First-principles data

We ran PBEsol on RuMn4Ta (space group F-43m) (+2% biaxial strain parallel to (111), zero out-of-plane strain) (remark: without LO-TO splitting) and found that its top optical phonon is 277 cm-1. When Sr4SbTe2Cl (space group I4/mmm) (+1.2% equibiaxial strain in (100)) is calculated with PBEsol (remark: without LO-TO splitting), the top optical phonon is 143 cm-1. We ran PBEsol on Au3YP (space group P4mm) (remark: without LO-TO splitting) and found that its top optical phonon is 358 cm-1. When Mn2CaP2 (space group P-3m1) ([0001] axis strained by +1.5%, remaining dimensions unchanged) is calculated with HSE06 (remark: doubtful; without LO-TO splitting), the top optical phonon is 271 cm-1. When MgBa2B2O6 (space group R-3m) is calculated with r2SCAN (remark: without LO-TO splitting), the top optical phonon is 1229 cm-1. When Cu2LiKBr4 (space group I222) ([010] axis strained by +1%, remaining dimensions unchanged) is calculated with r2SCAN (remark: without LO-TO splitting), the top optical phonon is 301 cm-1. We ran r2SCAN on Pd3AuW2 (space group Pmm2) (+1.6% [001] uniaxial strain) (remark: without LO-TO splitting) and found that its top optical phonon is 211 cm-1. We ran PBEsol on Mg2Zn3SSe4 (space group R3m) (-1.6% biaxial strain in the (10-10) plane) (remark: without LO-TO splitting) and found that its top optical phonon is 341 cm-1.